Computed values

We ran PBEsol ΔSCF on r²SCAN geometries on a Re-on-W substitution in 2H-WSe₂ (2H polytype, at the measured lattice, charge -1, atom: Re with 6 Se at 2.46 to 2.55 Å and 2 W at 3.01 to 3.02 Å, part of the defect) (remark: such values missed their lab check, which had only other elements; the frozen core may make Re's shifts too large) and found that its core-level Re 4f binding-energy shift (relative to Re on W's site at charge +1) is -1.35 eV.